Task: estimate the r²SCAN result for the (112) surface of HfNiSi (Pnma) (no spin).
Answer: work function φ 4.29 eV

Q: What does r²SCAN give for Fe3Al2(150) (Pmmm)?
A: The work function φ is 4.53 eV.

Task: estimate the LDA result for Ni8P(110) (Cmmm).
Answer: work function φ 5.03 eV

Q: What does GGA-PBEsol give for the (10-12) surface of PtReN2 (P63/mmc)?
A: The work function φ is 5.22 eV.

Task: estimate the r²SCAN result for Ti3Mo2Tc2(151) (Cmcm).
Answer: work function φ 4.44 eV

Q: What does r²SCAN+rVV10 give for Gd2Os(001) (I4/mmm)?
A: The work function φ is 3.43 eV.

Task: estimate the r²SCAN+rVV10 result for CsAu3Ga4(001) (P4/mmm).
Answer: work function φ 1.57 eV

Q: What does r²SCAN+rVV10 give for La3CSb(110) (Pm-3m)?
A: The work function φ is 2.47 eV.